DFT results

Au₂Te₂S, nanosheet by LDA (VWN)+SOC -> DOS within ~0.2 eV of EF 0.596 states/eV per atom
In₃GaBr₃ (#221) by DFT-PBE -> DOS within ~0.2 eV of EF 0.289 states/eV per atom, arithmetic mean of the Voigt and Reuss shear moduli 7.52 GPa, aggregate Young's modulus Y (VRH) 20.31 GPa, elastic stiffness constant C11 57.14 GPa, elastic stiffness constant C12 5.53 GPa, elastic stiffness constant C44 2.16 GPa